With r²SCAN+rVV10, we obtain for the (110) surface of non-polar orthorhombic (Pbcn) ZrO2 (with water at a chemical potential of -1.0 eV from a free molecule's energy at 0 K, lowest termination found) (remark: this method missed its lab check; the Pbcn crystal isn't quite a minimum) a surface energy of 0.87 J/m².